Simulation summary

atomistic model 2 of SiO2 on the (001) surface of silicon, Si atom (bonded to 1 H at 1.47 Å, 1 O at 1.66 Å and 2 Si at 2.37 to 2.38 Å; bonded to the added H; 2.6 Å into the Si from the interface) at a regular Si-Si bond with added H and OH (charge 0; 0.6 Å into the Si from the interface) in a stack
functional: HSE06
remark: one small model of the interface
ground-state IAO charge of Si: 0.69 e

SiO2 on 4H-SiC(0001) and (000-1), Si atom (bonded to 4 C at 1.80 to 1.87 Å; bonded to the added C; 3.5 Å into the 4H-SiC from the interface at the C face (000-1) of 4H-SiC) at interstitial C (charge +1; spin moment 1 μB; 5.3 Å into the 4H-SiC from the interface at the C face (000-1) of 4H-SiC) in a stack
functional: HSE06
remark: one small model of the interface
ground-state IAO charge of Si: 1.08 e